[RPBE] fcc Cu bicrystal with an asymmetric 52.2° Σ75 boundary (3 -4 0)∥(2 -11 10) and interstitial N at the boundary, site ranked 47 of 90 from the most stable by a learned potential, 1.04 solute atoms per nm² (remark: not checked against measurements; may depend on the cell's size): segregation energy relative to the most stable bulk Cu site (negative = bound) = -0.25 eV